Simulation summary

HSE run on monoclinic Pb3 S1 Se2 (C2/c) finished: theoretical lowest direct bandgap = 0.857 eV
GGA-PBEsol run on Fe3O4 (Cmcm), C substituting for O (site 2 of 3), 1 in 24 finished: electronic density of states near the Fermi level (within about 0.4 eV) = 0.575 states/eV per atom, spin polarization P close to the Fermi level = -5.24 %, net magnetic moment of the simulation cell (spin only) = 5.758 Bohr magnetons, largest atomic spin magnetic moment = 3.540 Bohr magnetons
GGA-PBEsol run on tetragonal Ca1 Co1 Ir1 Si2 (I-4m2) finished: a-axis lattice constant = 3.956 angstrom, cell length c = 9.939 angstrom, ρ = 7.419 g/cm3, average nearest-neighbour interatomic distance = 2.474 angstrom, min. internuclear distance = 2.326 angstrom
HISS run on orthorhombic Ag1 Al4 Au3 La2 (C222), substitutional Pb impurity at the Al site (site 2 of 3), substituted fraction x = 1/12 finished: electronic density of states near the Fermi level (within about 0.4 eV) = 0.398 states/eV per atom